First-principles data

stannite silver zinc tin sulfide was studied in r²SCAN+rVV10, where its computed energy gap equals 0.64 eV.
distrontium iridium tetroxide [Pbam] was studied in r²SCAN, where its enthalpy of formation equals -2.12 eV/atom.
A helium interstitial in In$_2$SnS [I$\bar{4}$2d] was studied in the study of a defect (r²SCAN+rVV10, against HSE06's band edges), where its E$_{form}$ (mid-gap Fermi level, growth conditions favoring the defect) equals 0.49 eV and its midgap interstitial formation energy E$_{form}$ relative to the elemental phase equals 0.49 eV.
The (010) facet of Ba$_2$Ta$_2$O$_7$ [Cmcm] was studied in r²SCAN, where its surface formation energy equals 0.38 J/m².
The (001) surface of Cu16Cd7GeSi8Se24S8 [Cm] was studied in r²SCAN (remark: may be polar), where its surface formation energy equals 0.44 J/m².
The (110) facet of Nb$_3$Ga [P4$_2$/n] was studied in r²SCAN, where its surface formation energy equals 1.91 J/m².
A thallium-for-cadmium substitution in Mg$_2$Cd$_2$TeSe$_3$ [C2] was studied in r²SCAN+rVV10, against HSE06's band edges, where its defect donor level below the conduction band edge equals 0.87 eV, its acceptor ionization energy equals 1.71 eV, its deepest defect transition level, from the nearer of the VBM and CBM equals 0.87 eV, its photon energy ħω_max at the maximum of the defect emission band equals 0.97 eV and its classical carrier capture barrier ΔE$_b$ equals 0.43 eV.
Within MS2, BaMg$_3$Ga$_2$ [C2/m] is found to have a net magnetization of 0.00 μ_B/atom.
Within r²SCAN, the (11$\bar{1}$) facet of Ba$_9$Nb$_{10}$O$_{30}$ [P$\bar{1}$] is found to have a workfunction of 2.44 eV.
Within r²SCAN, a fluorine interstitial in Hf$_5$ZrN$_5$ [C2/m] (remark: with one N atom pushed out of its site) is found to have a partial atomic volume of a single added F atom of 4.1 Å³.
Within r²SCAN, Zr$_8$O$_3$N$_2$ [R$\bar{3}$m] is found to have an enthalpy of formation of -1.83 eV/atom.
La4Mg3In [R-3m] was studied in r²SCAN, where its mean E$_{vac}$ for a set of vacancies equals 1.16 eV.
A hydrogen interstitial in Ag$_3$Hg$_2$In$_3$Te$_8$ [P$\bar{4}$] was studied in r²SCAN+rVV10, against HSE06's band edges, where its formation energy of H_i⁺ at the VBM equals 1.12 eV.
Within r²SCAN, a neutral N vacancy in Ta5Si3N [P63/mcm] is found to have a total magnetic moment difference (cell with one vacancy minus perfect cell) of 0.00 Bohr magnetons.
Within r²SCAN, YZr$_2$Sn [Cmcm] is found to have a bulk elastic modulus of 79 GPa.
Within r²SCAN, Ga$_4$SnO$_7$ [Pmn2$_1$] is found to have an enthalpy of formation of -1.88 eV/atom.